Calculated properties

1. lone Ni atom adsorbed on Ru(0001) with both in-plane lattice constants expanded by 1.5%: transition-state theory on RPBE with r2SCAN+rVV10's prefactor (remark: not checked against measurements) rate per path of hopping in the easiest direction (25 °C) 6e+07 s⁻¹, rate per path of hopping in the easiest direction (100 °C) 5.5e+08 s⁻¹, rate per path of hopping in the easiest direction (250 °C) 7e+09 s⁻¹, rate per path of hopping in the easiest direction (400 °C) 2.9e+10 s⁻¹
2. one adsorbed Ag atom on the bare (100) surface of MgO: transition-state theory on r2SCAN+rVV10 (remark: this method missed its lab check on barriers; only a scale, as the barrier is under 3 kT) rate per path of hopping in the easiest direction (400 °C) 4.1e+10 s⁻¹
3. magnesium adatom on niobium (110): transition-state theory on r2SCAN+rVV10 (remark: this method missed its lab check on barriers; only a scale, as the barrier is under 3 kT) rate per path of hopping in the easiest direction (25 °C) 1e+11 s⁻¹, rate per path of hopping in the easiest direction (100 °C) 1.8e+11 s⁻¹, rate per path of hopping in the easiest direction (250 °C) 3.3e+11 s⁻¹, rate per path of hopping in the easiest direction (400 °C) 4.6e+11 s⁻¹
4. a single Re adatom on Si(111), with one Cl on each top Si atom: transition-state theory on PBEsol with r2SCAN+rVV10's prefactor (remark: the same calculation in r2SCAN+rVV10 missed its lab check on barriers; it has partly or wholly broken a bond of the surface) rate per path of hopping in the easiest direction (25 °C) 3.6e-10 s⁻¹, rate per path of hopping in the easiest direction (100 °C) 9.7e-06 s⁻¹, rate per path of hopping in the easiest direction (250 °C) 1.1 s⁻¹, rate per path of hopping in the easiest direction (400 °C) 700 s⁻¹
5. one adsorbed O atom on the bare (100) surface of TaC: transition-state theory on RPBE with r2SCAN+rVV10's prefactor (remark: the same calculation in r2SCAN+rVV10 missed its lab check on barriers) rate per path of hopping in the easiest direction (25 °C) 1.6e-11 s⁻¹, rate per path of hopping in the easiest direction (100 °C) 8.2e-07 s⁻¹, rate per path of hopping in the easiest direction (250 °C) 0.20 s⁻¹, rate per path of hopping in the easiest direction (400 °C) 190 s⁻¹
6. a single Na adatom on monolayer MoSe2: transition-state theory on HSE06//r2SCAN+rVV10 with r2SCAN+rVV10's prefactor (remark: the same calculation in r2SCAN+rVV10 missed its lab check on barriers) rate per path of hopping in the easiest direction (25 °C) 2.6e+10 s⁻¹, rate per path of hopping in the easiest direction (100 °C) 6.6e+10 s⁻¹
7. lone Mn atom adsorbed on Rh(111) with both in-plane lattice constants expanded by 3%: transition-state theory on RPBE with PBEsol's prefactor (remark: not checked against measurements) rate per path of hopping in the easiest direction (25 °C) 1.4e+10 s⁻¹, rate per path of hopping in the easiest direction (100 °C) 3.9e+10 s⁻¹
8. Sb/1T-PtSe₂ monolayer (single adatom): transition-state theory on HSE06//r2SCAN+rVV10 (remark: the same calculation in r2SCAN+rVV10 missed its lab check on barriers; the prefactor is assumed, and may be tenfold off) rate per path of hopping in the easiest direction (25 °C) 0.0040 s⁻¹, rate per path of hopping in the easiest direction (100 °C) 5.6 s⁻¹, rate per path of hopping in the easiest direction (250 °C) 24000 s⁻¹, rate per path of hopping in the easiest direction (400 °C) 2.6e+06 s⁻¹
9. isolated Zn adatom on the clean p(2×2) buckled-dimer Ge(100) surface: transition-state theory on r2SCAN+rVV10 (remark: this method missed its lab check on barriers; a lower route may have been missed) rate per path of hopping in the easiest direction (25 °C) 15000 s⁻¹, rate per path of hopping in the easiest direction (100 °C) 720000 s⁻¹, rate per path of hopping in the easiest direction (250 °C) 6e+07 s⁻¹, rate per path of hopping in the easiest direction (400 °C) 7e+08 s⁻¹
10. a single Si adatom on α-quartz SiO2(0001) with 9.7 geminal silanols per nm²: transition-state theory on PBEsol with r2SCAN+rVV10's prefactor (remark: the same calculation in r2SCAN+rVV10 missed its lab check on barriers; the adatom is only metastable, as it can react with the surface) rate per path of hopping in the easiest direction (25 °C) 2.6 s⁻¹, rate per path of hopping in the easiest direction (100 °C) 1000 s⁻¹, rate per path of hopping in the easiest direction (250 °C) 950000 s⁻¹, rate per path of hopping in the easiest direction (400 °C) 4.2e+07 s⁻¹
11. a single Zn adatom on Ir(100): transition-state theory on PBEsol with r2SCAN+rVV10's prefactor (remark: the same calculation in r2SCAN+rVV10 missed its lab check on barriers) rate per path of hopping in the easiest direction (25 °C) 1.4 s⁻¹, rate per path of hopping in the easiest direction (100 °C) 440 s⁻¹, rate per path of hopping in the easiest direction (250 °C) 320000 s⁻¹, rate per path of hopping in the easiest direction (400 °C) 1.2e+07 s⁻¹
12. single Pb adatom on bare Ti-terminated TiN(111): transition-state theory on RPBE with rev-vdW-DF2's prefactor (remark: the same calculation in r2SCAN+rVV10 missed its lab check on barriers; the program warned about an electronic state; the slab's magnetism may be an artefact; only a scale, as the barrier is under 3 kT) rate per path of hopping in the easiest direction (25 °C) 8.3e+10 s⁻¹, rate per path of hopping in the easiest direction (100 °C) 1.4e+11 s⁻¹, rate per path of hopping in the easiest direction (250 °C) 2.4e+11 s⁻¹, rate per path of hopping in the easiest direction (400 °C) 3.3e+11 s⁻¹
13. single Mn atom adsorbed on Ni(111) at a biaxial strain of −1.5%: transition-state theory on r2SCAN+rVV10 with RPBE's prefactor (remark: not checked against measurements; only a scale, as the barrier is under 3 kT) rate per path of hopping in the easiest direction (25 °C) 1.3e+11 s⁻¹, rate per path of hopping in the easiest direction (100 °C) 2.1e+11 s⁻¹, rate per path of hopping in the easiest direction (250 °C) 3.9e+11 s⁻¹, rate per path of hopping in the easiest direction (400 °C) 5.4e+11 s⁻¹
14. magnesium adatom on hafnium (0001): transition-state theory on RPBE with PBEsol's prefactor (remark: the same calculation in r2SCAN+rVV10 missed its lab check on barriers; the slab's magnetism may be an artefact; only a scale, as the barrier is under 3 kT) rate per path of hopping in the easiest direction (100 °C) 1.5e+11 s⁻¹, rate per path of hopping in the easiest direction (250 °C) 3.5e+11 s⁻¹, rate per path of hopping in the easiest direction (400 °C) 5.6e+11 s⁻¹
15. phosphorus adatom on gold (100): transition-state theory on PBEsol with r2SCAN+rVV10's prefactor (remark: the same calculation in r2SCAN+rVV10 missed its lab check on barriers) rate per path of hopping in the easiest direction (25 °C) 8.1e-06 s⁻¹, rate per path of hopping in the easiest direction (100 °C) 0.029 s⁻¹, rate per path of hopping in the easiest direction (250 °C) 320 s⁻¹, rate per path of hopping in the easiest direction (400 °C) 55000 s⁻¹
16. single W atom adsorbed on Ti(0001) at a biaxial strain of −1.5%: transition-state theory on r2SCAN+rVV10 with PBEsol's prefactor (remark: not checked against measurements; functionals disagree on its spin; only a scale, as the barrier is under 3 kT) rate per path of hopping in the easiest direction (25 °C) 1.7e+11 s⁻¹, rate per path of hopping in the easiest direction (100 °C) 2.7e+11 s⁻¹, rate per path of hopping in the easiest direction (250 °C) 4.4e+11 s⁻¹, rate per path of hopping in the easiest direction (400 °C) 5.9e+11 s⁻¹